Computed values

Task: estimate the r2SCAN result for omega-Ti.
Answer: near-Fermi-level density of states (DOS, window half-width ≈ 0.2 eV) 0.809 states/eV per atom

Task: estimate the rSCAN result for SnSiGe2 [P3m1].
Answer: near-Fermi-level density of states (DOS, window half-width ≈ 0.2 eV) 0.027 states/eV per atom

Q: What does PBE give for ZrPtSi2 [#26] (uniaxial strain ∥ [010]: +2%)?
A: The near-Fermi-level density of states (DOS, window half-width ≈ 0.2 eV) is 0.486 states/eV per atom.

Task: estimate the r2SCAN result for Li2CdPb [Fm-3m].
Answer: near-Fermi-level density of states (DOS, window half-width ≈ 0.2 eV) 0.322 states/eV per atom and mean carrier speed at the Fermi energy 10.70 10⁵ m/s

Q: What does PBEsol give for a two-dimensional (2D) nanosheet of ZrMoS4?
A: The near-Fermi-level density of states (DOS, window half-width ≈ 0.2 eV) is 0.604 states/eV per atom.

Task: estimate the SCAN result for ScMoN3 [#99] (remark: doubtful).
Answer: near-Fermi-level density of states (DOS, window half-width ≈ 0.2 eV) 0.034 states/eV per atom

Q: What does PBEsol give for CuInO2 [#156] ((0001) plane strained biaxially by -2.25%)?
A: The near-Fermi-level density of states (DOS, window half-width ≈ 0.2 eV) is 0.453 states/eV per atom and the mean carrier speed at the Fermi energy is 1.873 10⁵ m/s.

Q: What does LDA give for PbGe2SnTe5 [#156]?
A: The near-Fermi-level density of states (DOS, window half-width ≈ 0.2 eV) is 0.509 states/eV per atom.

Task: estimate the LDA result for HfPdTe4 [#164].
Answer: near-Fermi-level density of states (DOS, window half-width ≈ 0.2 eV) 0.328 states/eV per atom

Task: estimate the PBE+SOC result for NbTa [Pm-3m].
Answer: near-Fermi-level density of states (DOS, window half-width ≈ 0.2 eV) 1.533 states/eV per atom and mean carrier speed at the Fermi energy 5.080 10⁵ m/s

Task: estimate the PBEsol result for CoAuSn2 [P-3m1] (on the lattice of CoCuSn2).
Answer: near-Fermi-level density of states (DOS, window half-width ≈ 0.2 eV) 0.480 states/eV per atom and mean carrier speed at the Fermi energy 6.945 10⁵ m/s

Q: What does MS2 give for FePt2 [I4/mmm]?
A: The near-Fermi-level density of states (DOS, window half-width ≈ 0.2 eV) is 0.599 states/eV per atom, the mean carrier speed at the Fermi energy is 5.962 10⁵ m/s, the spin polarisation in the vicinity of the Fermi level is -29.22 % and the largest single-site spin moment (m_max) is 3.134 μB.

Q: What does r2SCAN give for Cu2PdSn [#11]?
A: The near-Fermi-level density of states (DOS, window half-width ≈ 0.2 eV) is 0.340 states/eV per atom.

Task: estimate the PBEsol result for IrCo5 [#12] (uniaxial strain ∥ [100]: +1%).
Answer: near-Fermi-level density of states (DOS, window half-width ≈ 0.2 eV) 1.365 states/eV per atom, spin polarisation in the vicinity of the Fermi level -38.54 %, largest single-site spin moment (m_max) 1.759 μB, strain energy per atom 1.160 meV/atom and uniaxial stress (tension positive) 3.619 GPa

Q: What does vdW-DF-cx give for WC-type MoP ((10-10) plane strained biaxially by -2%)?
A: The near-Fermi-level density of states (DOS, window half-width ≈ 0.2 eV) is 0.394 states/eV per atom, the mean carrier speed at the Fermi energy is 6.169 10⁵ m/s, the strain energy per atom is 16.97 meV/atom and the average in-plane stress (tensile positive) is -9.624 GPa.

Task: estimate the LDA result for NiAs-type CrSb [#194].
Answer: near-Fermi-level density of states (DOS, window half-width ≈ 0.2 eV) 0.641 states/eV per atom, mean carrier speed at the Fermi energy 4.132 10⁵ m/s, spin polarisation in the vicinity of the Fermi level 20.03 % and largest single-site spin moment (m_max) 2.465 μB
When CrSb (P63/mmc) is measured, the ordered moment is 2.7 μB (B8_1 (NiAs type), for Cr, given as 2S, below Neel point, neutron diffraction).